Simulation summary

1. B1 In1 Nb1 Ti2 (#123): PBEsol bulk elastic modulus 148 GPa
2. Br6 V1 Zr1 (#162): rVV10 bulk elastic modulus 17 GPa
3. In1 S3 (#1): rVV10 bulk elastic modulus 22 GPa
4. Ti3Pt2NiGa3 (P-62m): PBEsol bulk elastic modulus 163 GPa